DFT results

NaTiHg (Cmcm); r²SCAN (remark: the magnetic order is undecided); max. atomic moment 1.15 Bohr magnetons; magnetic polarization J 0.00 T; abs(P(EF)) 0.00 %; energy by which FM order is favored over the best competing order -4 meV per magnetic atom
NaC₂O₂ (P2₁/c, no. 14); r²SCAN; bulk modulus 34 GPa
YMnO2(BO3) (P3); r2SCAN+U; ΔEf -2.81 eV/atom
Mn₂CrS₃ (Ibam, no. 72), (010) slab; r²SCAN; E_surf 0.55 J/m2